According to r2SCAN+rVV10, a free-standing (010) film of 3 cation layers cut from monoclinic (P21/c) HfO2 (bare) (remark: not checked against measurements; it may have no barrier to the lower form; only metastable; the k-mesh can miss a band edge) has an ionisation energy (mean of both faces) of 7.68 eV, an electron affinity (mean of both faces) of 3.76 eV and a computed band gap (counting any surface states) of 3.92 eV. At the harmonic transition-state theory on r2SCAN+rVV10//rev-vdW-DF2 level, CH₂OH(a) → HCHO(a) + H(a) on the Ni(111) facet (remark: the same calculation in rev-vdW-DF2 missed its lab check on barriers) shows a log10 of the forward rate constant in s⁻¹ (200 °C) of 6.6, a log10 of the forward rate constant in s⁻¹ (300 °C) of 7.8, a log10 of the forward rate constant in s⁻¹ (400 °C) of 8.6 and a log10 of the backward rate constant in s⁻¹ (300 °C, per site at unit coverages) of 3.4. According to ωB97M-V//r2SCAN+rVV10, the reaction La* + 3 F* + 3 SiI4(g) → La vacancy + LaI3(g) + 3 SiFI3(g) at a top La atom (originally bonded to 9 F) on (0001) LaF₃ (1.33 nm² surface cell) (remark: r2SCAN+rVV10 missed its lab check on which materials etch) has an overall reaction energy per atom removed of 5.04 eV. According to PBEsol on HSE06 geometries, Cr on Si's site in beta-Si3N4 in P63/m (charge +1, spin 1/2, about Cs symmetry) has a net spin on all the Cr atoms of 0.97 electrons, a net spin on all the N atoms of -0.02 electrons and a net spin on all the Si atoms of 0.05 electrons. At the rev-vdW-DF2//PBE0-D3(BJ) level, the gas-phase reaction Al(CH3)Cl2 → AlCl + CH3Cl (remark: the same calculation in ωB97M-V missed its lab check on main-group barriers) shows an activation enthalpy at 298 K (one step) of 376.0 kJ/mol. According to r2SCAN-D4/SMD//B3LYP-D4 with no outer waters, the aqueous conversion of [ZrF(H2O)7]³⁺ (dodecahedral, singlet) to [ZrF(H2O)8]³⁺ (tricapped trigonal prismatic, singlet) (reaction balanced with liquid water) (remark: not checked against measurements) has a standard Gibbs energy change at 25 °C of 16.2 kJ/mol. According to r2SCAN+rVV10 on rescaled rev-vdW-DF2 geometries, N_Mo in MoSi₂(110) (tetragonal, Mo/Si termination, site depth 4.6 Å) (N does not stay on-site when relaxed) (remark: the same calculation in rev-vdW-DF2 missed its lab check on pure metals) has a substitution energy (N taken from gaseous NH3 minus 3/2 H2, Mo returned to solid Mo) of 5.45 eV. According to ωB97M(2)//PBE0-D3(BJ), the gas-phase reaction InEtCl2 → InEtCl + Cl (remark: not checked against measurements) has a bond dissociation enthalpy at 298 K of 382.3 kJ/mol.